Computed values

Crystal, Space group, System, Theory, Remark, Result
orthorhombic hafnium germanate, Pmn21, (001) plane strained biaxially by -1.6%, PBEsol, -, distance from Hf to its farthest first-shell neighbor 2.126 Å; ε⊥ (normal to the (001) plane) 2.440 %
HfZrO4, Pc, at 5 GPa, PBEsol, doubtful, distance from Hf to its farthest first-shell neighbor 2.194 Å
Sr2HfSnO6, C2/m, -1% biaxial strain in the (001) plane, PBE, -, distance from Hf to its farthest first-shell neighbor 2.077 Å; ε⊥ (normal to the (001) plane) 0.741 %
HfTa2C3, C2/m, +3% uniaxial strain along [010], PBE, -, distance from Hf to its farthest first-shell neighbor 2.315 Å; average lateral strain -0.655 %
orthorhombic HfV3Si8, Amm2, "ε_[001] = -0.75%, uniaxial", PBEsol, -, distance from Hf to its farthest first-shell neighbor 2.828 Å; average lateral strain 0.211 %
monoclinic Hf2ZrSe4Te2, C2/m, (100) plane strained biaxially by +1.2%, PBE+D3(BJ), -, distance from Hf to its farthest first-shell neighbor 2.887 Å; ε⊥ (normal to the (100) plane) -0.580 %
monoclinic HfVO4, Pc, (010) plane strained biaxially by +0.75%, PBEsol, -, distance from Hf to its farthest first-shell neighbor 2.261 Å; ε⊥ (normal to the (010) plane) -0.840 %
Hf4CN2, Cmme, at 10 GPa, r²SCAN, -, distance from Hf to its farthest first-shell neighbor 2.255 Å; relative volume change -3.885 %
triclinic HfTi5N6, P-1, (100) plane strained biaxially by -2.4%, r²SCAN, -, distance from Hf to its farthest first-shell neighbor 2.189 Å; ε⊥ (normal to the (100) plane) 1.060 %
monoclinic HfVSe4, P2/m, (100) plane strained biaxially by +1.5%, PBE+D3(BJ), -, distance from Hf to its farthest first-shell neighbor 2.648 Å; ε⊥ (normal to the (100) plane) -0.872 %
orthorhombic Hf2ZrNbO8, Pmm2, -, LDA, -, distance from Hf to its farthest first-shell neighbor 2.312 Å